Calculated properties

We ran PBEsol on Ni4SnSi3 in Cmm2 (on the lattice of Ni4GeSi3) and found that its average nearest-neighbor distance is 2.291 angstrom and its mean bond length between the Sn site and its 10 nearest neighbours is 2.519 angstrom.
We ran r2SCAN on Hg₂ZnSb₂ in P3m1 and found that its volume per atom is 26.1 Å³/atom.
When SrHOBr in C2/m is calculated with r2SCAN, the Hill-averaged shear modulus G_H is 10.71 GPa, the Hill-averaged Young's modulus is 28.57 GPa, the VRH Poisson's ratio is 0.333, the longitudinal sound velocity v_l (polycrystalline) is 3.409 km s⁻¹ and the transverse acoustic velocity v_T in polycrystalline form is 1.704 km s⁻¹.
When LiScRhPt in F4̄3m is calculated with r2SCAN, the density of states within about 0.2 eV of the Fermi energy is 0.310 states/eV per atom, the Fermi velocity averaged over the Fermi surface is 8.233 10⁵ m/s, the Hill-averaged shear modulus G_H is 44.73 GPa, the Hill-averaged Young's modulus is 120.5 GPa, the single-crystal elastic constant C11 is 172.7 GPa and the single-crystal elastic constant C12 is 111.1 GPa.
We ran PBEsol on MgLa₂NbO₆ in R3̄ and found that its ΔH_f is -3.15 eV atom⁻¹.
When Ga₂Al₂BP₅ in R3m (lattice parameters set to Ga₂Al₂BAs₅ values) is calculated with PBEsol, the calculated band gap is 0.62 eV.
When Ta₂W₅ in C2/m (under biaxial strain of +3% in the (001) plane) is calculated with r2SCAN, the longest Ta–neighbour distance in the first coordination sphere is 3.285 angstrom and the lattice strain perpendicular to the (001) planes is -2.347 %.
We ran AM05 on Bi₂S₃ in R3̄c and found that its calculated E_g (direct) is 1.355 eV. Experiment gives Bi2S3 (Pnma) a smallest direct gap of 1.7 eV (electrodeposited film).
We ran r2SCAN on Cs₂PdZnBr₆ in I4/mmm and found that its median photon energy of the optical transitions is 6.259 eV.
When Cu2GeO3 in Cm is calculated with HSE06, the ΔH_f is -0.83 eV atom⁻¹.
We ran SevenNet-l3i5 (machine-learned potential) on Ti3MoSi4 in Pm and found that its Hill-averaged shear modulus G_H is 74.54 GPa, its Hill-averaged Young's modulus is 196.1 GPa, its VRH Poisson's ratio is 0.316, its longitudinal sound velocity v_l (polycrystalline) is 7.470 km s⁻¹, its transverse acoustic velocity v_T in polycrystalline form is 3.878 km s⁻¹ and its θ_D from the mean sound velocity is 527.1 K.
When Hf₃NbCN₂ in Imm2 (uniaxially strained by +1% along [001], zero transverse strain) is calculated with r2SCAN, the density of states within about 0.2 eV of the Fermi energy is 0.395 states/eV per atom, the strain energy is 1.664 meV/atom and the uniaxial stress σ (positive in tension) is 4.284 GPa.
We ran HSE06 on PdAuCu₂In₈ in I4/mmm and found that its density of states within about 0.4 eV of the Fermi energy is 0.323 states/eV per atom.
When Hf₂VIn in P4/mmm (+1% (001) biaxial strain, out-of-plane dimension fixed) is calculated with PBEsol, the density of states within about 0.2 eV of the Fermi energy is 1.093 states/eV per atom, the Fermi velocity averaged over the Fermi surface is 2.724 10⁵ m/s, the strain energy is 2.969 meV/atom and the average in-plane normal stress (+ tensile, − compressive) is 2.628 GPa.
When Pb₈S₃Se₄Te in P4/mmm is calculated with r2SCAN, the unit cell dimension a is 4.356 angstrom, the c-axis lattice parameter is 24.61 angstrom, the ρ_calc is 7.814 g/cm³ and the average nearest-neighbor distance is 3.026 angstrom.
When TiO2(B) in C2/m (+2.25% shear strain between [001] and [010]) is calculated with PBEsol (remark: doubtful), the hole conductivity effective mass (directional harmonic mean) is 3.769 mₑ. Measurements on unstrained TiO2 (anatase, I41/amd) find a hole mass of 0.8 m_e (298 K).